DFT results

Compound & Symmetry & Case & Theory & Remark & Result & lab value \\
\hline
diamond cubic Si & Fd-3m & (110) surface, 7.7 Å film, hydrogen-capped & PBEsol & - & IP 4.73 eV & - \\
Zn4SnSiO8 & F-43m & - & vdW-DF-cx & doubtful & hole effective mass (harmonic mean over directions) 2.362 m_e & - \\
B3 AlAs & - & - & PET-OMat-S+D3(BJ) (machine-learned potential) & - & isotropic aggregate VP 5.822 km/s; transverse acoustic velocity vT in polycrystalline form 3.265 km/s; θD from the mean sound velocity 381.6 K & longitudinal speed of sound 5.7 km/s (approximate, derived from GaAs/AlAs superlattice line frequencies with elastic model, along growth axis, Raman folded acoustic phonons), Debye temperature 417 K (cubic, 300 K) \\
ScBiGa2O6 & R3 & - & WC & - & volume per atom 11.5 Å³ per atom & - \\
GeSi5 & P-3m1 & C-on-Ge substitution (C_Ge), site fraction 1/6 & PBE & - & substitution energy E_sub 1.12 eV & - \\
ScCd3 & P63/mmc & (0001) surface, 9.6 Å film & r2SCAN & doubtful & mean density of states in a window of roughly ±0.2 eV centred on EF 0.606 states/eV per atom & - \\
ZrSnSe4 & - & sheet & LDA & - & unit cell dimension a 3.681 Å; lattice parameter b 6.649 Å; mean nearest-neighbour distance 2.668 Å; thickness excluding van der Waals radii 3.183 Å; average bond length from Se to its 3 closest atoms 2.688 Å & - \\
Na6Cl5Br & P2/m & Pb-on-Na substitution (Pb_Na) (site 1 of 4), site fraction 1/12 & r2SCAN & - & net spin magnetic moment per cell 1 μB; maximum local spin moment 0.547 μB & - \\